{"formula": "Zr4V3CrGe4", "sg": "C2/m, no. 12", "case": "external pressure of 10 GPa", "xc": "r2SCAN", "maximum distance from Ge to its first-shell neighbors [Å]": 2.795, "ΔV/V0 [%]": -5.458}
{"formula": "SiGeCl4", "sg": "Pmn21, no. 31", "case": "(100) plane strained biaxially by +3%", "xc": "HSE06+D3", "maximum distance from Ge to its first-shell neighbors [Å]": 2.408, "out-of-plane strain normal to (100) [%]": -0.314}
{"formula": "Sn2Ge3S2Te3", "sg": "Cm", "case": "-0.5% uniaxial strain along [100]", "xc": "HSE06", "remark": "doubtful: two programs disagree under PBEsol", "maximum distance from Ge to its first-shell neighbors [Å]": 3.300}
{"formula": "CdGeAsSb", "sg": "Cc, no. 9", "case": "(100) plane strained biaxially by +2%", "xc": "PBEsol", "maximum distance from Ge to its first-shell neighbors [Å]": 2.667, "out-of-plane strain normal to (100) [%]": -1.322}
{"formula": "SiGeO4", "sg": "P1, no. 1", "xc": "HSE06", "maximum distance from Ge to its first-shell neighbors [Å]": 1.740}
{"formula": "Ti2GaGe3", "sg": "Amm2, no. 38", "case": "(001) plane strained biaxially by +1.6%", "xc": "r2SCAN", "maximum distance from Ge to its first-shell neighbors [Å]": 3.218, "out-of-plane strain normal to (001) [%]": -0.939}
{"formula": "GeSi2", "sg": "Imma, no. 74", "case": "external pressure of 4 GPa", "xc": "r2SCAN", "maximum distance from Ge to its first-shell neighbors [Å]": 2.401, "ΔV/V0 [%]": -4.016}
{"formula": "Zr2PbGeS6Se2", "sg": "Cm, no. 8", "case": "external pressure of 1.5 GPa", "xc": "r2SCAN+D3(BJ)", "maximum distance from Ge to its first-shell neighbors [Å]": 2.480, "ΔV/V0 [%]": -5.039}
{"formula": "Si4GeSn3", "sg": "Pmm2, no. 25", "xc": "r2SCAN", "maximum distance from Ge to its first-shell neighbors [Å]": 2.604}
{"formula": "Cd4SnGeO8", "sg": "C2/m", "case": "+1% biaxial strain in the (010) plane", "xc": "HSE06", "maximum distance from Ge to its first-shell neighbors [Å]": 2.011, "out-of-plane strain normal to (010) [%]": -1.108}
{"formula": "CaGe", "sg": "Cmcm, no. 63", "xc": "r2SCAN", "maximum distance from Ge to its first-shell neighbors [Å]": 2.585}